First-principles data

layered perovskite calcium pyroniobate [P2_1], conduction-band electrons by r2SCAN + spin-orbit coupling -> maximum power factor per unit relaxation time (PF/τ) at 300 K 4.6 ×10¹⁰ W/(m K² s), maximum power factor per unit relaxation time (PF/τ) at 600 K 12 ×10¹⁰ W/(m K² s), maximum power factor per unit relaxation time (PF/τ) at 900 K 15 ×10¹⁰ W/(m K² s)
RbSb2 [C2/m], electrons by r2SCAN + spin-orbit coupling (remark: The undoped crystal's own electrons and holes change the coefficient by 10 μV/K or more up to 10¹⁸ per cm³ at 600 K and up to 10¹⁹ at 900 K, and the second set's often at heavier doping and lower temperature too. Those values hang on the gap, and on giving electrons and holes the same relaxation time. r2SCAN usually makes a gap too narrow. HSE06 gives these bands a gap of 0.83 eV) -> (S²σ/τ)_max at T = 300 K subject to abs(S) ≥ 100 μV/K 13 ×10¹⁰ W/(m K² s)
CaIrO3-type magnesium metagermanate, conduction-band electrons by HSE06 + spin-orbit coupling -> maximum power factor per unit relaxation time (PF/τ) at 300 K 2.3 ×10¹⁰ W/(m K² s), maximum power factor per unit relaxation time (PF/τ) at 600 K 6.5 ×10¹⁰ W/(m K² s), maximum power factor per unit relaxation time (PF/τ) at 900 K 12 ×10¹⁰ W/(m K² s)
C6H12CaO14P2 [P-1], holes by r2SCAN + spin-orbit coupling (remark: The holes are so heavy that they may hop rather than move in bands, which the calculation assumes) -> maximum power factor per unit relaxation time (PF/τ) at 300 K 3.4 ×10¹⁰ W/(m K² s), maximum power factor per unit relaxation time (PF/τ) at 600 K 2.3 ×10¹⁰ W/(m K² s), maximum power factor per unit relaxation time (PF/τ) at 900 K 1.7 ×10¹⁰ W/(m K² s)